Simulation summary

| Compound | Space group | Case | Functional | Remark | Result | experiment |
|---|---|---|---|---|---|---|
| MnRuCo2Sn2 | P-3m1, trigonal | - | PBE | - | density of states within about 0.2 eV of the Fermi energy 0.470 states/eV per atom; spin polarization around the Fermi energy 45.63 %; maximum local spin moment 3.257 Bohr magnetons | - |
| Sr4Sb2O | I4/mmm | on the lattice of Ba4Sb2O | PBE | doubtful | direction-averaged optical dielectric constant 9.325; isotropically averaged refractive index n(λ → ∞) 3.054 | - |
| Hf3SiO8 | P-43m, cubic | constrained to the Hf3TiO8 lattice | GW (G0W0@PBE) | - | calculated min. direct gap 5.837 eV | - |
| GeSc2SeTe3 | - | atomically thin sheet, +0.5% in-plane biaxial strain | LDA+SOC | - | calculated band-gap energy 0.00 eV | - |
| ordered Sc0.5In0.25Al0.25N | Pmmm, orthorhombic | -1.5% equibiaxial strain in (001) | PBE | - | mh* (harmonic average over directions) 0.324 m_0; energy relative to the unstrained structure 7.175 meV atom⁻¹; ⟨σ∥⟩ (tension positive) -6.812 GPa | - |
| HfRhGe | P-62m | +0.75% biaxial strain in the (0001) plane | PBEsol | - | V/N 16.1 Å3/atom | - |
| ScTiN2 | P4/mmm, tetragonal | external pressure of 15 GPa | PBEsol | - | density of states within about 0.2 eV of the Fermi energy 0.268 states/eV per atom; average Fermi velocity 7.006 10⁵ m/s | - |
| KPtS6I | P312, trigonal | -1.5% equibiaxial strain in (10-10) | PBEsol | - | V/N 26.4 Å3/atom | - |
| w-boron nitride | - | -0.8% axial strain in the [11-20] direction | PBE | - | cell length a 2.551 Å; length of lattice vector c 4.226 Å; ρ 3.476 g cm⁻³; mean distance to the closest neighbouring atom 1.560 Å; d_min(N–first shell) 1.560 Å; d_max from N to its first coordination shell 1.583 Å | unstrained BN (wurtzite (B4), P63mc): a = 2.55, c = 4.215 Å (X-ray powder diffraction); unstrained BN (wurtzite, P63mc): density = 3.48 g/cm³ (300 K) |
| HfTi2 | C2/m, monoclinic | +1.2% axial strain in the [001] direction | r2SCAN | - | density of states within about 0.2 eV of the Fermi energy 0.922 states/eV per atom; energy relative to the unstrained structure 1.075 meV atom⁻¹; stress along the uniaxial loading direction (positive for tension) 1.573 GPa | - |
| NiSi | Fm-3m | - | r2SCAN | doubtful: it includes the strain energy of another functional's geometry | energy relative to the Pmmn phase 508.1 meV atom⁻¹ | - |
| arsenic selenide | - | atomically thin sheet, +1.6% in-plane biaxial strain | r2SCAN | doubtful: it relaxed to a cell whose proportions differ from the given one's by over 8% | energy relative to the unstrained structure 2.450 meV atom⁻¹; mean in-plane 2D stress (positive = tensile) 0.463 N/m | - |
| ordered Sn0.25Ge1.75Pb | Cm, monoclinic | - | PBEsol | - | average distance from the Pb site to its 4 nearest neighbors 2.782 Å | - |
| ordered Ba0.5Sr0.5TiO3 | P4/mmm, tetragonal | - | PBEsol | - | calculated band-gap energy 1.81 eV | Ba0.5Sr0.5TiO3 (alloy, Pm-3m): optical gap = 3.05 eV (film, spin-coated at 5500 rpm on Si, annealed at 850 C, Tauc plot from reflectance) |
| gallium(II) sulfide | R-3m, rhombohedral | +1.2% equibiaxial strain in (0001) | LDA | - | me* 0.17 m_0 | - |
| TaNbCN | P3m1, trigonal | +1.5% axial strain in the [0001] direction | LAK | - | calculated band-gap energy 0.00 eV | - |